{"compound": "O transfer from adsorbed HCOOH to the surface, leaving adsorbed CHOH, on Rh(211) already bearing 1.7 MeCp ligands per square nanometer", "system": "1.78 nm² cell", "method": "rev-vdW-DF2", "remark": "this method missed its lab check on clean surfaces' barriers; the layer has a lower arrangement that the search missed; the clean surface's cell may differ in width", "ΔΔE_TS (covered − clean, each vs. gas phase) [eV]": -0.08}
{"compound": "Mo(CH₂CHCH₂)₄* + H* → Mo(CH₂CHCH₂)₃* + CH₃CHCH₂* on Mo(110) predosed to 11.4 H per nm²", "system": "1.75 nm² cell", "method": "optB88-vdW//rev-vdW-DF2", "remark": "the same calculation in rev-vdW-DF2 missed its lab check on clean surfaces' barriers; the barrier may be too high, as the path starts above the reactants' lowest state; an earlier saddle may be higher; the clean surface's cell may differ in width; the clean surface's value is doubtful", "ΔΔE_TS (covered − clean, each vs. gas phase) [eV]": 1.44}
{"compound": "reaction Ru(tmm)(CO)3* → Ru(tmm)(CO)2* + CO* on Ru(10-15) precovered with 2.4 tmm per nm²", "system": "1.69 nm² cell, tmm: trimethylenemethane", "method": "rev-vdW-DF2", "remark": "this method missed its lab check on clean surfaces' barriers; the clean surface's value is doubtful", "ΔΔE_TS (covered − clean, each vs. gas phase) [eV]": 1.40}
{"compound": "reaction Ir(EtCp)(chd)* → Ir(cyclo[C(CHCH3)CHCHCHCH])(chd)* + H* on Ir(111) precovered with 3.7 NH per nm²", "system": "1.61 nm² cell, chd: 1,3-cyclohexadiene", "method": "rev-vdW-DF2", "remark": "this method missed its lab check on clean surfaces' barriers; the layer has a lower arrangement that the search missed; the search may have missed a lower arrangement of the layer; it binds differently on the clean surface", "ΔΔE_TS (covered − clean, each vs. gas phase) [eV]": 0.92}